{"compound": "Bi4As2Se3", "space_group": "P-3m1", "method": "r2SCAN+D4", "formation enthalpy [eV per atom]": -0.23}